Calculated properties

a free-standing (101) film of 6 cation layers cut from tetragonal (P42/nmc) HfO2, indexed on a 3.6 × 3.6 × 5.2 Å cell, bare, doped with 1 Si for Hf per 45 Å² cell, dopants in the second cation layer / PBEsol on r2SCAN+rVV10 geometries (remark: not checked against measurements) / Si incorporation energy with uptake of α-cristobalite SiO2 and release of monoclinic HfO2 0.625 eV per Si / Δ(E_vac,near − E_vac,far) on doping (faces near to and far from the dopants) 0.17 eV